formula  space group  system  measured  functional  remark  result
chalcopyrite CuGaSe2  I-42d  -  a = 5.61 Å (chalcopyrite, 300 K)  DFT-PBEsol  -  cell parameter a 5.590 Å; c-axis lattice parameter 11.12 Å
rock-salt titanium(IV) carbide  Fm-3m, no. 225  gadolinium at the titanium position, substitution level 1/16  -  DFT-HSE06  doubtful: it includes the strain energy of another functional's geometry  substitution energy E_sub 4.73 eV
TiAgCuAl  P4mm, no. 99  neutral copper on the titanium site, 32 atoms/cell  -  DFT-r2SCAN  -  mean radial shift ⟨Δr⟩ of the defect's first neighbours (negative if inward) -0.024 Å; maximum host-atom displacement 0.075 Å
Y5NiSe4  I4/m, no. 87  (110)-oriented surface, thickness t = 12.6 Å  -  DFT-r2SCAN  -  D(E) averaged from about 0.2 eV below to about 0.2 eV above EF 0.722 states/eV per atom
rubidium bisulfide  Cmcm, no. 63  -  -  r2SCAN+D4  -  calculated Eg (direct) 3.553 eV
Ru2NiAl3  P4/mmm, no. 123  (110)-oriented surface, thickness t = 6.3 Å  -  DFT-PBEsol  -  D(E) averaged from about 0.2 eV below to about 0.2 eV above EF 0.757 states/eV per atom
B3N2P  C222, no. 21  neutral phosphorus vacancy defect, 72 atoms/cell  -  N12-SX  -  calculated largest gap near EF 1.384 eV; calculated ε(lowest unoccupied) − ε(highest occupied) 1.080 eV; total magnetic moment per cell 1 Bohr magnetons; largest local magnetic moment (spin contribution) 0.154 Bohr magnetons
Ca3Mg2Al  P4/mmm, no. 123  -  -  PET-MAD-S 1.6 (machine-learned potential)  without LO-TO splitting  ω_max(Γ) 214 cm⁻¹
WSb2S  C2/m, no. 12  (010)-oriented surface, thickness t = 4.8 Å  -  DFT-r2SCAN  -  E_vac − E_CBM 3.78 eV
La2Ir4AlSn3  P-4m2, no. 115  -  -  HSE12  -  D(E) averaged from about 0.4 eV below to about 0.4 eV above EF 0.469 states/eV per atom
Ba3Hf2ZrO9  P-3m1, no. 164  neutral oxygen vacancy defect (next to 1 Hf and 1 Zr), supercell size: 45 atoms, reference: pure elements  -  DFT-PBEsol  -  defect formation enthalpy ΔHf 6.67 eV
Ir3Si  I4/mcm, no. 140  (101)-oriented surface, thickness t = 8.7 Å  -  vdW-DF2  doubtful: it includes the strain energy of another functional's geometry  surface formation energy 1.72 J m-2
TiWCo4Ru2Al4  Pmm2, no. 25  -  -  BEEF-vdW  -  D(E) averaged from about 0.4 eV below to about 0.4 eV above EF 0.541 states/eV per atom; spin polarization near EF 22.44 %; largest local magnetic moment (spin contribution) 1.053 Bohr magnetons
Cd5STe4  Cm, no. 8  (010)-oriented surface, thickness t = 4.5 Å  -  DFT-HSE06  -  calculated band gap Eg 2.80 eV
Zr2RhAu6  C2/m  (001) surface, 12.5 Å film  -  WC  -  D(E) averaged from about 0.2 eV below to about 0.2 eV above EF 0.538 states/eV per atom
ScFe4As2  P42/mnm, no. 136  -  -  HISS  -  net magnetization 1.53 μ_B/atom
RhAsTe  P213, no. 198  (001)-oriented surface, thickness t = 15.4 Å  -  DFT-PBEsol  -  E_vac − E_CBM 4.78 eV
AgCu3  P4/mmm, no. 123  -  -  DFT-r2SCAN  -  average volume per atom 12.9 Å³/atom
PdNiIn3  P-3m1  -  -  PET-OMat-S (machine-learned potential)  -  formation energy per atom -0.31 eV/atom
CaPdBi  F-43m, no. 216  (110)-oriented surface, thickness t = 11.8 Å  -  PET-OMat-S (machine-learned potential)  -  surface formation energy 0.61 J m-2
chromium thiochloride  Pmmn, no. 59  isolated sheet, 2L  -  r2SCAN+rVV10  -  E_vac − E_CBM 5.73 eV
CuAuAl2Se4  I-4, no. 82  -  -  PET-OMAD-S (machine-learned potential)  -  average volume per atom 22.5 Å³/atom
Ca2Mg10AlGa3  C2, no. 5  -  -  HSE03  -  D(E) averaged from about 0.4 eV below to about 0.4 eV above EF 0.338 states/eV per atom
Ti2FeIr  P4/mmm, no. 123  (110)-oriented surface, thickness t = 4.2 Å  -  DFT-PBEsol  -  mean NN distance 2.422 Å; distance between the top and bottom atomic planes of the slab 2.125 Å; smallest interatomic separation 2.376 Å
Zn3Al5  R-3m, no. 166  -  -  DFT-HSE06  -  average volume per atom 16.0 Å³/atom
Ti3AgS6  R-3, no. 148  (11-20)-oriented surface, thickness t = 8.8 Å  -  DFT-HSE06  doubtful: it includes the strain energy of another functional's geometry  surface formation energy 0.44 J m-2
Ag6Cu  R-3, no. 148  -  -  DFT-r2SCAN  -  D(E) averaged from about 0.4 eV below to about 0.4 eV above EF 0.261 states/eV per atom
NpSi3  P4/mmm  -  -  HISS  -  D(E) averaged from about 0.4 eV below to about 0.4 eV above EF 0.362 states/eV per atom; largest local magnetic moment (spin contribution) 3.234 Bohr magnetons
VPt2Pd  P4/mmm  -  -  DFT-r2SCAN  -  D(E) averaged from about 0.4 eV below to about 0.4 eV above EF 0.907 states/eV per atom; spin polarization near EF 59.31 %; largest local magnetic moment (spin contribution) 1.676 Bohr magnetons
CoSb2-type rhodium diphosphide  -  (100)-oriented surface, thickness t = 15.8 Å  -  HISS  -  E_vac − E_VBM 5.77 eV
Be4Si3GeP2Sb2As4  P1, no. 1  -  -  DFT-r2SCAN  -  E_mix (ref. Be2Ge2PSbAs2 and Be2Si2PSbAs2, both P1) -1.664 meV/atom
K2CuCoH6  -  (11-20)-oriented film, thickness t ≈ 11 Å (ordered-cell indices), Br substitution at the outermost H sites  -  DFT-HSE06  -  E_vac − E_VBM 6.46 eV